{"compound": "Al2InB3SbAs5", "space_group": "Cm", "method": "r2SCAN", "density [g/cm³]": 4.870, "nearest-neighbor distance averaged over all atoms [Å]": 2.210, "cell length a [Å]": 6.566, "cell parameter along the b axis [Å]": 11.39, "unit cell dimension c [Å]": 6.726, "conventional unit cell angle β [°]": 108.9}
{"compound": "MoP", "space_group": "No. 156", "method": "PW91", "electronic density of states near the Fermi level (within about 0.4 eV) [states/eV per atom]": 0.402}
{"compound": "MoHfN2(11-20)", "space_group": "No. 187", "system": "8.8 Å film", "method": "r2SCAN", "nearest-neighbor distance averaged over all atoms [Å]": 2.119, "distance between the top and bottom atomic planes of the slab [Å]": 7.547, "smallest interatomic separation [Å]": 2.017}
{"compound": "InAl2ScN4", "space_group": "No. 47", "method": "PBE", "m_e* [m0]": 0.34}